We ran r2SCAN+rVV10 on the reaction O-H* + RuO4 → O-RuO3(OH)* at a full inhibitor layer of (dimethylamino)dimethyl(octyl)silane (bound by SiMe2(nOct)(NMe2) + H* → SiC10H23* + C2H7N; 2.8 per nm²) on a-SiO2 (4.1 OH/nm²) (1.45 nm² supercell) (remark: not checked against measurements; an unconfirmed saddle; one patch of a glass that a learned potential made; the slab has a lower form) and found that its transition-state energy (relative to the separated reactants) is 1.13 eV, its activation barrier (from the adsorbed state) is 1.78 eV and its shift of the transition-state energy by the inhibitor (inhibited less uninhibited surface, each at its best site) is 0.49 eV. We ran transition-state theory on r2SCAN+rVV10 on the reaction OH* + toluidine → C7H8N* + H2O (toluidine = p-toluidine) on a-HfO2 (6.7 OH/nm²) (in-plane cell area 1.19 nm², pressure of the gas 10 Pa) (remark: this method missed its lab check on sticking probabilities; one patch of a glass that a learned potential made) and found that its log10 of the reverse rate constant in s⁻¹ (250 °C) is 12.9 and its log10 of the reaction probability per collision (250 °C) is -6.6.